{"compound": "Ni3Ge2S2", "space_group": "R-3m", "method": "r2SCAN meta-GGA", "field gradient Vzz (Ni) [×10²¹ V/m²]": 1.14, "field gradient's asymmetry (Ni)": 0.26, "quadrupole coupling size (Ni) [MHz]": 4.47, "highest NQR line (Ni) [MHz]": 2.26, "field gradient Vzz (S) [×10²¹ V/m²]": 0.03}
{"compound": "Y2ReC2", "space_group": "Pnma", "method": "r2SCAN meta-GGA", "field gradient Vzz (Re) [×10²¹ V/m²]": -43.9, "field gradient's asymmetry (Re)": 0.69, "quadrupole coupling size (Re) [MHz]": 2059, "highest NQR line (Re) [MHz]": 574}